{"compound": "CdSe", "space_group": "R3m, #160", "method": "r²SCAN+rVV10", "average on-site force constant of Cd [N/m]": 89, "average on-site force constant of Se [N/m]": 118}
{"compound": "CuAu-ordered InAlAs₂", "space_group": "P4̄m2, #115", "system": "electron carriers", "method": "r²SCAN with spin–orbit coupling", "absolute Seebeck coefficient S(T = 600 K) at doping level N = 1e+18 cm⁻³ [μV K⁻¹]": -295, "absolute Seebeck coefficient S(T = 600 K) at doping level N = 1e+19 cm⁻³ [μV K⁻¹]": -131, "absolute Seebeck coefficient S(T = 600 K) at doping level N = 1e+20 cm⁻³ [μV K⁻¹]": -96}